## AuAl [P2$_{1}$/m], random vacancies on the Au sublattice, 6.0 per 100 lattice sites, or 12% of the Au sites
GGA-PBEsol results
remark: the perfect host distorts too; a cell changed shape, which a film might not allow
minimum interatomic distance r$_{min}$ for Au-Au pairs: 2.78 Å
smallest separation between any gold atom and its nearest aluminum neighbour: 2.48 Å
minimum interatomic distance r$_{min}$ for Al-Al pairs: 2.69 Å